Crystal	Space group	Functional	Result	observed
F6LiNb	R-3	r2SCAN shifted to the HSE06 gap	long-wavelength refractive index 1.53; ε∞ 2.36; 589 nm refractive index 1.55; birefringence Δn at long wavelengths 0.001; birefringence at 589 nm 0.001; Abbe no. 53	-
Ca3Fe2O12Si3	Ia-3d	r2SCAN+U shifted to the HSE06 gap	long-wavelength refractive index 1.84; ε∞ 3.39; 589 nm refractive index 1.88; Abbe no. 29; direct absorption onset at α = 1 μm⁻¹ 4.07 eV; theoretical excess of the optical onset over the energy gap 0.14 eV	refractive index 1.887 (andradite, at 589 nm)
CsPo4Rb2Ta	I-42m	r2SCAN+rVV10 shifted to the HSE06 gap	long-wavelength refractive index 2.43; ε∞ 5.92; 589 nm refractive index 2.94; birefringence Δn at long wavelengths 0.023; birefringence at 589 nm 0.043; direct absorption onset at α = 1 μm⁻¹ 1.75 eV	-
Br3SbSr2Yb	P4/mmm	r2SCAN+rVV10 shifted to the HSE06 gap	long-wavelength refractive index 2.12; ε∞ 4.50; 589 nm refractive index 2.54; birefringence Δn at long wavelengths 0.137; birefringence at 589 nm 0.383; direct absorption onset at α = 1 μm⁻¹ 2.00 eV	-
GeOSe	Cc	r2SCAN shifted to the HSE06 gap	long-wavelength refractive index 2.16; ε∞ 4.68; 589 nm refractive index 2.27; birefringence Δn at long wavelengths 0.350; birefringence at 589 nm 0.403; Abbe no. 14	-
CsRbGeSe3	C2/m	r2SCAN+rVV10 shifted to the HSE06 gap	long-wavelength refractive index 2.08; ε∞ 4.32; 589 nm refractive index 2.19; birefringence Δn at long wavelengths 0.131; birefringence at 589 nm 0.156; direct absorption onset at α = 1 μm⁻¹ 2.83 eV	-
Ca6OSi2	P21/c	r2SCAN shifted to the HSE06 gap	long-wavelength refractive index 3.45; ε∞ 11.9; 589 nm refractive index 3.74; birefringence Δn at long wavelengths 0.092; birefringence at 589 nm 0.113; direct absorption onset at α = 1 μm⁻¹ 1.22 eV	-
Rb3ZnNi2F9	P-3m1	r2SCAN+U shifted to the HSE06 gap	long-wavelength refractive index 1.54; ε∞ 2.39; 589 nm refractive index 1.55; birefringence Δn at long wavelengths 0.001; birefringence at 589 nm 0.001; Abbe no. 75	-
Ag2Se4SnSr	I222	r2SCAN+rVV10 shifted to the HSE06 gap	long-wavelength refractive index 2.73; ε∞ 7.45; 589 nm refractive index 3.13; birefringence Δn at long wavelengths 0.280; birefringence at 589 nm 0.462; direct absorption onset at α = 1 μm⁻¹ 1.76 eV	-
Ba2O3Pb	P-1	r2SCAN shifted to the HSE06 gap	long-wavelength refractive index 2.05; ε∞ 4.22; 589 nm refractive index 2.13; birefringence Δn at long wavelengths 0.097; birefringence at 589 nm 0.113; Abbe no. 18	-
MoNiO9P2Zn	Pnma	r2SCAN+U shifted to the HSE06 gap	long-wavelength refractive index 1.87; ε∞ 3.50; 589 nm refractive index 1.94; birefringence Δn at long wavelengths 0.044; birefringence at 589 nm 0.041; direct absorption onset at α = 1 μm⁻¹ 2.41 eV	-
Ti3V2O9	C2/c	r2SCAN+U shifted to the HSE06 gap	long-wavelength refractive index 2.41; ε∞ 5.83; 589 nm refractive index 2.60; birefringence Δn at long wavelengths 0.072; birefringence at 589 nm 0.063; direct absorption onset at α = 1 μm⁻¹ 2.51 eV	-